Simulation summary

With MACE-MPA-0 (machine-learned potential), we obtain for cubic NiSi (F$\bar{4}$3m) a ΔE (vs. P213 phase) of 729.6 meV per atom.

Calculations on FeSi (Fm-3m) with LDA (remark: not the ground state; doubtful) yield a ΔE (vs. P213 phase) of 807.6 meV per atom.

With BKS (force field), we obtain for α-quartz SiO$_2$ a ΔE (vs. P213 phase) of -65.03 meV per atom.

Calculations on cubic RuSi (F$\bar{4}$3m) with PBEsol yield a ΔE (vs. P213 phase) of 1070 meV per atom.

Calculations on hexagonal CoSi (P6$_3$/mmc) with PBE (remark: doubtful: it includes the strain energy of another functional's geometry) yield a ΔE (vs. P213 phase) of 240.2 meV per atom.

With r²SCAN+rVV10, we obtain for cubic CoGe (Pm$\bar{3}$m) (remark: doubtful: it includes the strain energy of another functional's geometry) a ΔE (vs. P213 phase) of 134.1 meV per atom.

Calculations on cubic CrSi (Pm$\bar{3}$m) with MACE-MPA-0 (machine-learned potential) yield a ΔE (vs. P213 phase) of 230.9 meV per atom.

With LAK, we obtain for hexagonal RuGe (P6$_3$/mmc) a ΔE (vs. P213 phase) of 440.1 meV per atom.